DFT results

We ran r2SCAN+rVV10 on rutile-type TiO2 with 1 La on the Ti sublattice and 1 Cl on the O sublattice per 16-formula-unit cell (energetically most favorable arrangement found, stress-free monoclinic cell (Cm)) (remark: not checked against measurements; the rutile cell can't hold a distortion that may lower it; its symmetry isn't settled) and found that its avg. bond distance for Ti is 1.931 Å, its minimum first-shell bond length R_min of Ti is 1.773 Å, its effective CN of Ti atoms is 5.2, its maximum deviation of titanium from its ideal crystallographic position is 0.56 Å, its avg. bond distance for La is 2.327 Å and its minimum first-shell bond length R_min of La is 2.268 Å.